Calculated properties

Crystal & Space group & Case & Theory & Voronoi spin population of the atom [electrons] & Atomic s spin population ρ$_{s}$ (PAW sphere) [electrons] & net p-electron spin within the atom's projector augmented-wave sphere [electrons] & Atomic d spin population ρ$_{d}$ (PAW sphere) [electrons] \\
\hline
4H-SiC & P63mc & interstitial Ti, 4H polytype, charge +1, spin 3/2, about C3v symmetry, nucleus: Si with 4 C at 1.79 to 1.98 Å and 1 Ti at 2.22 Å, 2.22 Å from the atom with the most spin, mean of 3 alike & HSE06 & 0.082 & 0.001 & 0.015 & 0.025 \\